Os [P63/mmc], in shear on (0001) along [1-100], other stresses relaxed; r2SCAN; minimum Os–Os distance at maximum stress among atoms that are neighbors in the unstrained crystal 2.57 angstrom; largest separation of initially neighboring osmium atoms at the highest stress reached 2.92 angstrom